compound, space group, case, functional, remark, result
anatase (TiO2), -, "B_O, chemical potentials referenced to the elemental phases", rev-vdW-DF2 with HSE06 band edges, an unsure finite-size correction; not checked against measurements, defect formation energy E^f for a mid-gap Fermi level -2.99 eV; q minimizing the formation energy E_f(q) at E_F = E_g/2 above the VBM 5 e
beta-Si3N4, -, "Hf_Si–C_Si pair, charge -1, C1 but nearly Cs symmetry, local vibrational mode: the only one, mainly a stretch of N-C", HSE06 at r²SCAN's lattice, -, harmonic frequency 1294 cm⁻¹
tetragonal (P42/nmc) HfO2, -, "clamped to the polar phase's (001) plane at -2% biaxial strain, in its own lowest orientation", DFT (LDA), the same calculation in r2SCAN+rVV10 missed its lab check; functionals disagree widely, "mean static dielectric constant at fixed strain 53.3; zero-frequency relative permittivity along the film normal at constant strain, with the tetrad axis parallel to the normal 17.8; ε_min^S (static, smallest principal value) 17.8; ε_2^S (static, ε_1^S ≤ ε_2^S ≤ ε_3^S, principal values) 59.0; maximum principal value of the clamped static dielectric tensor (constant strain) 83.2"
B-Ta2O5, C2/c, "interstitial Mo, with the pure elements as reservoirs", rev-vdW-DF2 with HSE06 band edges, a lower state may be missing; an unsure finite-size correction; not checked against measurements, defect formation energy E^f for a mid-gap Fermi level -1.03 eV; q minimizing the formation energy E_f(q) at E_F = E_g/2 above the VBM 5 e
solid Ti(C8H11)2Cl2 (C8H11 has SMILES Cc1c[c-](C)cc1C), -, C2/c molecular crystal with 2 formula units in the primitive unit cell, rev-vdW-DF2, -, d_avg(Ti–Cl) 2.360 Å; d_avg(Ti–C) 2.426 Å; closest intermolecular C···H contact 2.57 Å; closest intermolecular Cl···H contact 2.68 Å; shortest intermolecular C···C distance 3.45 Å
Dy2O3, "Ia-3, cubic", "As_Dy, lattice site of multiplicity 8 and Wyckoff letter a, bonded to 6 O, bond lengths averaging 2.28 Å", G0W0@r²SCAN + r²SCAN relaxation energies, the host's gap may be too narrow; not converged with the cell's size; not checked against measurements; 4f levels left out, (0/+2) defect level above the top of the valence band 2.59 eV
non-crystalline InGaZnO4 formed by cooling at 270 kelvin per picosecond, -, "In atom (bonded to 6 O; 2.67 Å from the defect) at an O vacancy holding two H (charge 0; as two H on metals; the missing O was bonded to 2 In, 1 Ga and 1 Zn; nearest metals Ga at 1.8 Å, In at 2.2 Å, In at 2.3 Å, Zn at 2.3 Å and In at 3.6 Å)", DFT-r2SCAN, not checked against measurements; a learned potential made the glass; with the core hole its sign may differ, initial-state chemical shift of the In 1s binding energy from its mean in the defect-free film 0.05 eV; initial-state In 1s core-level binding energy shift relative to the same atom in the defect-free structure 0.06 eV
ZnO, P63mc, "Frank–Shockley partial, Burgers vector 1/6⟨2-203⟩, line along ⟨11-20⟩, fault plane (0001), lowest core structure found, dipole array with cores 13 Å apart", DFT-r2SCAN, not checked against measurements, "θ_min at the Zn core 77 degrees; widest bond angle at the zinc core 131 degrees; minimum relative change in atomic Voronoi volume at the Zn core, relative to bulk -8.5 %; maximum Voronoi volumetric strain of an atom at the Zn core, relative to bulk 14.9 %"